At the rev-vdW-DF2 level, CH<sub>3</sub>Cl(ads) → CH<sub>3</sub>(ads) + Cl(ads) on ε-TaN(10-11) (N termination) shows a transition-state C–Cl bond length for the bond being broken of 2.44 Å, a magnitude of the TS imaginary frequency with the slab atoms held fixed of 229 1/cm, a net QTAIM charge on the adsorbate in the transition state of -0.48 e and a zero-point energy contribution to the forward activation barrier of -0.11 eV. At the rev-vdW-DF2 level, the reaction CH3Cl* → CH3* + Cl* on Rh(211) shows a transition-state C–Cl bond length for the bond being broken of 2.30 Å, a magnitude of the TS imaginary frequency with the slab atoms held fixed of 393 1/cm, a net QTAIM charge on the adsorbate in the transition state of -0.13 e and a zero-point energy contribution to the forward activation barrier of -0.08 eV. According to rev-vdW-DF2, *CH<sub>3</sub>Cl → *CH<sub>3</sub> + *Cl on Al<sub>3</sub>Ti(110) (Al-terminated) has a transition-state C–Cl bond length for the bond being broken of 2.34 Å, a magnitude of the TS imaginary frequency with the slab atoms held fixed of 352 1/cm, a net QTAIM charge on the adsorbate in the transition state of -0.51 e and a zero-point energy contribution to the forward activation barrier of -0.08 eV. According to rev-vdW-DF2, the loss of one Cl atom from adsorbed CH<sub>3</sub>Cl to the Ru(0001) surface, leaving CH<sub>3</sub>* and Cl* has a transition-state C–Cl bond length for the bond being broken of 2.13 Å, a magnitude of the TS imaginary frequency with the slab atoms held fixed of 349 1/cm, a net QTAIM charge on the adsorbate in the transition state of -0.20 e and a zero-point energy contribution to the forward activation barrier of -0.11 eV.